DFT results

crystal & symmetry & method & formation enthalpy [eV/atom] \\
\hline
Cd$_{4}$Hg$_{3}$S$_{6}$Se & Cm & r2SCAN+D3(BJ) & -0.59 \\